Simulation summary

r²SCAN + SOC gives tetragonal Na4CP2O7·2H2O (space group P-4, no. 81) a valence spin splitting of 0.00 meV and a conduction spin splitting of 0.00 meV.
r²SCAN + SOC predicts that RbAgCdSe2 (space group Cmme) has a valence spin splitting of 0.00 meV, a valence spin splitting coefficient α of 0.00 eV Å, a conduction spin splitting of 0.00 meV and a conduction spin splitting coefficient α of 0.00 eV Å.
r²SCAN + SOC predicts that orthorhombic BaMgP2Sr (space group Cmc2_1, no. 36) has a valence spin splitting of 0.00 meV, a valence spin splitting coefficient α of 0.13 eV Å and a conduction spin splitting of 0.00 meV.
r²SCAN + SOC gives monoclinic AsBa3ClO (space group P2_1/m, no. 11) a valence spin splitting of 0.00 meV, a valence spin splitting coefficient α of 0.00 eV Å, a conduction spin splitting of 0.00 meV and a conduction spin splitting coefficient α of 0.00 eV Å.
r²SCAN + SOC predicts that trigonal Br3Cl4CsW3 (space group P-31c, no. 163) has a valence spin splitting of 0.00 meV, a valence spin splitting coefficient α of 0.00 eV Å, a conduction spin splitting of 0.00 meV and a conduction spin splitting coefficient α of 0.00 eV Å.
r²SCAN + SOC predicts that triclinic C14H9Cl2N (space group P-1, no. 2) has a valence spin splitting of 0.00 meV, a valence spin splitting coefficient α of 0.00 eV Å, a conduction spin splitting of 0.00 meV and a conduction spin splitting coefficient α of 0.00 eV Å.
r²SCAN + SOC predicts that tetragonal Li2RaS4Si (space group I-42m, no. 121) has a valence spin splitting of 1 meV and a conduction spin splitting of 0.00 meV.
r²SCAN + SOC gives LiCa2ReN4 (space group P21/m) a valence spin splitting of 0.00 meV, a valence spin splitting coefficient α of 0.00 eV Å, a conduction spin splitting of 0.00 meV and a conduction spin splitting coefficient α of 0.00 eV Å.